Simulation summary

* monoclinic Pr3AsS5Cl2 (space group Cc): HSE06 (remark: 4f levels left out) calculated minimum direct energy gap 3.13 eV
* C11H16Cl2N2OPdS (space group P-1): HSE06 calculated minimum direct energy gap 3.55 eV, calculated band gap in the presence of spin-orbit coupling 3.50 eV
* triclinic Mn2CrO4 (space group P-1): HSE06 calculated minimum direct energy gap 2.31 eV
* orthorhombic ordered InI0.25Br0.75 (space group Cmmm): r²SCAN+rVV10 calculated minimum direct energy gap 1.00 eV, calculated band gap in the presence of spin-orbit coupling 0.95 eV
* cubic LiTl2ScF6 (space group Fm-3m): HSE06 calculated minimum direct energy gap 5.52 eV, calculated band gap in the presence of spin-orbit coupling 5.29 eV, calculated lowest direct energy gap with spin–orbit effects 5.29 eV
* KRaGdWO6 (space group F-43m): r2SCAN calculated minimum direct energy gap 2.91 eV, calculated band gap in the presence of spin-orbit coupling 2.86 eV
* monoclinic Rb6SeBr2Cl2 (space group C2/m): HSE06 calculated minimum direct energy gap 2.46 eV, calculated band gap in the presence of spin-orbit coupling 2.39 eV
* monoclinic C7H8KNO3 (space group P21/c): HSE06 calculated minimum direct energy gap 4.23 eV, calculated band gap in the presence of spin-orbit coupling 4.19 eV